Computed values

Compound, Symmetry, Method, Remark, Result
Mn3Ni2O24P6Sb, #1, HSE, -, computed direct band gap 2.70 eV; computed fundamental gap including spin–orbit effects 2.64 eV
sodium samarium yttrium sulfide Na3Sm2YS6, #12, HSE, 4f levels left out, computed direct band gap 3.49 eV
AgRuF7, P21/c, HSE, -, computed direct band gap 2.68 eV
NH4MnPO4·H2O, Pnma, r2SCAN+U+rVV10, -, computed direct band gap 3.84 eV
francium yttrium copper sulfide FrY2CuS4, #63, HSE, -, computed direct band gap 1.98 eV; computed fundamental gap including spin–orbit effects 1.95 eV; computed smallest same-k valence-to-conduction gap with SOC 1.97 eV
delta-Lu6O12U, -, HSE, -, computed direct band gap 3.66 eV; computed fundamental gap including spin–orbit effects 3.48 eV; computed smallest same-k valence-to-conduction gap with SOC 3.52 eV
C16H7CuN9, #2, HSE, -, computed direct band gap 2.65 eV
potassium cobalt molybdenum sulfide KCoMoS3, #11, HSE, -, computed direct band gap 1.64 eV
VBrCl2, P-1, r2SCAN+U+rVV10, -, computed direct band gap 1.51 eV
Ba2LuNpO6, Fm-3m, HSE, -, computed direct band gap 3.04 eV
La2Be2GeO7, P-421m, HSE, -, computed direct band gap 5.95 eV; computed fundamental gap including spin–orbit effects 5.94 eV
rubidium potassium indium bromide Rb2KInBr4, #10, HSE, -, computed direct band gap 3.93 eV; computed fundamental gap including spin–orbit effects 3.80 eV
potassium magnesium plutonium oxide K2MgPu3O12, #2, r2SCAN+U, -, computed direct band gap 1.35 eV; computed fundamental gap including spin–orbit effects 1.10 eV
radium neptunium plutonium oxide Ra2NpPuO6, #225, HSE, -, computed direct band gap 2.75 eV
SrCaSn, F-43m, HSE, -, computed direct band gap 1.04 eV; computed fundamental gap including spin–orbit effects 0.97 eV; computed smallest same-k valence-to-conduction gap with SOC 0.97 eV
RbHgInCl4, P21/m, r2SCAN+rVV10, -, computed direct band gap 3.20 eV; computed fundamental gap including spin–orbit effects 2.83 eV